Calculated properties

- monoclinic barium monofluorophosphate (BaPO3F) (P21/c, monoclinic), (10-1) facet, top layer OF, then F, from the bulk band edges: hybrid DFT (HSE06) IP 7.71 eV
- sphalerite zinc(II) selenide, substitutional molybdenum on the zinc site: DD-RSH-CAM ZPL of the conduction-band-to-defect transition (initial charge state +2) 2.09 eV, lattice relaxation energy for electron capture by the +2 charge state 0.45 eV, average phonon energy for electron capture in charge state +2 22 meV, lower limit of the Huang-Rhys parameter for electron capture at q = +2 20.2, configuration-coordinate crossing-point barrier for electron capture by the +2 charge state 1.51 eV, luminescence peak if a centre of charge +2 captures an electron radiatively 1.64 eV
- rhombohedral iron trifluoride (R-3c, rhombohedral): r2SCAN+U E_above_hull 0.0 meV atom⁻¹, ρ_calc 3.66 g/cm³ [experiment: density = 3.52 g/cm³ (293 K)]
- Ca2SiB2O7 (P-421m), P on Si's site: r2SCAN with HSE06 band edges (-1/+1) thermodynamic transition level above the valence band edge 5.53 eV, (-1/+1) thermodynamic transition level below the conduction band edge 2.19 eV, (-2/-1) thermodynamic transition level above the valence band edge 6.80 eV, (-2/-1) thermodynamic transition level below the conduction band edge 0.92 eV, (-3/-2) thermodynamic transition level above the valence band edge 6.81 eV, (-3/-2) thermodynamic transition level below the conduction band edge 0.92 eV
- tetragonal FeO6SbSr2 (I4/m, tetragonal), (001) facet, top layer FeSbO4, then Sr2O2, from the bulk band edges: r2SCAN+U IP 5.94 eV
- rhombohedral lithium hexachloroniobate (LiNbCl6) (R-3, rhombohedral), substitutional magnesium on the lithium site: r2SCAN+rVV10 with HSE06 band edges (remark: further charges may be stable; The perfect crystal gains by a distortion that a defect or a carrier set off in another calculation, so it is probably unstable at 0 K, and these numbers are for the undistorted form) 0–0 transition energy for hole capture starting from charge state 0 2.62 eV, lattice reorganization energy λ (h⁺ capture, initial q = 0) 0.49 eV, mean phonon energy ħω for hole capture at q = 0 42 meV, lower bound on the HR factor for hole capture at charge 0 11.7, classical barrier for nonradiative hole capture in charge state 0 2.34 eV, emission maximum assuming radiative hole capture by a center of charge 0 2.13 eV
- FeCo0.233Si0.767 (Pm-3m, cubic), randomly mixed alloy: DFT (r2SCAN) average magnitude of the local Fe spin moment (atomic spheres) 0.87 μB, average magnitude of the local Co spin moment (atomic spheres) 2.14 μB
- monoclinic silver zinc phosphate (AgZnPO4) (P21, monoclinic), substitutional manganese on the zinc site, Wyckoff position 2a (0.06, 0.69, 0.67): hybrid DFT (HSE06) (remark: further charges may be stable) (0/+1) thermodynamic transition level above the valence band edge 0.71 eV, (0/+1) thermodynamic transition level below the conduction band edge 3.19 eV